First-principles data

RPBE//rev-vdW-DF2 predicts that SiC adsorbed on the Ru(101̄5) surface (remark: the same calculation in rev-vdW-DF2 missed its lab check) has a formation energy (against CH4(g), SiH4(g) and H2(g)) of 0.43 eV.